{"compound": "an isolated pair of neutral I and Ir atoms", "system": "lowest electronic state found, relative to the separate atoms", "method": "scalar-relativistic LDA", "remark": "not checked against measurements", "V(r = 0.9 Å) [eV]": 507.0, "V(r = 1 Å) [eV]": 319.7, "V(r = 1.1 Å) [eV]": 203.8}
{"compound": "CoSi2", "system": "(553)-oriented surface, CaF2 type, unreconstructed, vicinal of (111), intact Si-Co-Si terrace layer, 2nd lowest-energy edge (PBEsol, midpoint μ), min. CN = 4 at Si, ΔN_Si = +1 per period vs. bulk + terraces", "method": "RPBE on rescaled PBEsol geometries", "remark": "not checked against measurements", "surface energy (chemical potentials midway between the pure elements' limits) [J/m^2]": 1.62}
{"compound": "H-covered Ge(110)", "system": "reaction SiH3(g) + H* → SiH4(g) (abstraction by a radical) at a surface Ge atom, lateral cell area of 1.36 nm²", "method": "HSE06-D3(BJ)//r²SCAN+rVV10 with a CCSD(T) cluster correction", "remark": "r2SCAN+rVV10 missed its lab check on barriers; no saddle was found; the barrier from the intact adsorbed state is unknown", "overall barrier height, largest energy difference between any state and a later, higher one, counting desorption [eV]": 0.19}
{"compound": "rupture of the Si–N linkage of Si(OH)3–NH2 (a molecular model of silicon nitride) on reaction with the F⁻ ion in water", "system": "extra explicit waters: 2, etchant: 1 M, mechanism: associative", "method": "DLPNO-CCSD(T)/CBS//B3LYP-D4 plus ωB97M-V/SMD solvation", "remark": "this method missed its lab check; the change with temperature is unreliable; ωB97M-V's Si-N barriers are far below those from measured etch rates", "log10 of the reaction rate per bond in 1/s from the Eyring equation at 80 °C with 1 M etchant": 5.8}
{"compound": "InGaZnO4 in a low-density amorphous state at 4.75 g/cm³", "system": "O atom (bonded to 3 In at 2.01 to 2.13 Å), sample 6, generated by quenching, no defect introduced", "method": "HSE06 on r²SCAN geometries", "remark": "such values missed their lab check; a learned potential made the glass", "¹⁷O quadrupolar coupling constant C_Q [MHz]": 4.68}
{"compound": "the aqueous cleavage of the Si-N bond of Si(NH2)3-NHCH3 (a cluster model of SiCN) by F⁻", "system": "3 further explicit waters, etchant at 1 mol/L, associative path", "method": "PBE0-D3(BJ)/SMD//B3LYP-D4", "remark": "this method missed its lab check; in ωB97M-V/SMD it lies below a neighboring minimum, so is no barrier from that side", "Gibbs free energy of the second transition state (H transfer) relative to the separated reactants at 25 °C [kJ/mol]": 45.7}
{"compound": "aq. reaction producing GeH4 + GeF(OH)3 from HF + Ge(OH)3(GeH3)", "system": "un-ionized molecules at 1 M in pure water, without explicit solvation", "method": "LC-ωPBE-D3(BJ)/SMD//B3LYP-D4", "remark": "checked against only a few measurements; the continuum hydrates HF too weakly", "change in Gibbs energy on reaction at 25 °C [kJ/mol]": -30.4}
{"compound": "Ga2O3 in the amorphous state", "system": "nearest metal to an H on metal at an O vacancy holding one H (charge +1)", "method": "r²SCAN ΔSCF", "remark": "not checked against measurements; a learned potential made the glass; some sites include a lasting rearrangement of the glass", "1-sigma scatter of the Ga 2p core-electron binding energy shift (ΔCEBE) across 12 sites where the atom concerned is gallium [eV]": 0.25}
{"compound": "initially bare amorphous Al2O3, after replacing 2.7 O per nm² by 2 Cl each", "system": "reaction O(surface) + 2 HCl(g) → 2 Cl(surface) + H2O(g), 1.11 nm² cell", "method": "HSE06//r²SCAN+rVV10", "remark": "not checked against measurements; a rebuilt layer, which a real surface needn't reach; one patch of a glass that a learned potential made", "mean reaction energy between zero coverage and this coverage [eV]": -1.34, "interval-averaged reaction energy (coverage from 0.9/nm² to the current coverage) [eV]": -1.02}
{"compound": "gaseous CoCl2(py)", "system": "py: pyridine", "method": "PBE0-D3(BJ)", "BS-doublet energy relative to the quartet state [kJ/mol]": 81.3}
{"compound": "SiO2 (amorphous, Si:OH = 6:1, model formula Si36O75H6)", "system": "reaction Si-O + HF → Si-F + H-O of one molecule with one Si-O bond, avg. over 3 typical bond sites", "method": "r²SCAN+rVV10", "remark": "this method missed its lab check on reaction energies; the glass is a bond-switching model; at some sites the attacked bond doesn't fully break", "ΔE_rxn (vs. free molecule + empty glass, negative = favourable) [eV]": -0.03}
{"compound": "indium gallium oxide (amorphous, 1 In per 5 Ga)", "system": "Ga atom (bonded to 4 O; 3.95 Å from the defect) at an O vacancy holding two H (charge 0; as two H on metals; the missing O was bonded to 1 In and 3 Ga; nearest metals Ga at 2.1 Å, Ga at 2.1 Å, In at 2.3 Å, Ga at 2.8 Å and In at 3.5 Å)", "method": "LAK on r²SCAN geometries", "remark": "such values missed their lab check; a learned potential made the glass", "nuclear quadrupole coupling constant C_Q of ⁷¹Ga [MHz]": -18.8}
{"compound": "Hf-substituted anatase TiO2 (1 Hf on Ti sites per 8 formula units)", "system": "(001) film at +2% biaxial strain, space group P2, the ideal anatase cell's axes a ≤ b", "method": "LDA", "remark": "not checked against measurements; the cell is polar, so this may be a frozen ferroelectric's response; includes local shifts around the defects", "ionic contribution to the polarization based on formal charges [μC cm⁻²]": 1.9}
{"compound": "gas-phase dissociative electron attachment e⁻ + WCp2H → WCpH⁻ + Cp", "method": "ωB97M-V//ωB97X-D3(BJ)", "remark": "not checked against measurements", "thermochemical threshold at 0 K [eV]": 4.63}
{"compound": "adsorbate layer of CHC on Al3Ta(110) with Al termination", "system": "lateral cell area: 1.4 nm²", "method": "rev-vdW-DF2", "remark": "the surface itself rearranges", "Φ(θ = 2.9 nm⁻²) [eV]": 3.79, "Δq_Bader per adsorbate (mean, negative for electron gain) at 2.9 nm⁻² [e]": -2.36, "Φ(θ = 4.3 nm⁻²) [eV]": 3.75, "Φ(θ = 7.2 nm⁻²) [eV]": 3.25, "Δq_Bader per adsorbate (mean, negative for electron gain) at 7.2 nm⁻² [e]": -2.23}
{"compound": "Ir", "space_group": "Fm-3m", "system": "randomly distributed O interstitials, N_defects/N_sites = 5.8/100", "method": "PBEsol", "shortest O–O distance [Å]": 2.65, "minimum O–Ir nearest-neighbor distance [Å]": 1.94, "shortest Ir–Ir distance [Å]": 2.45}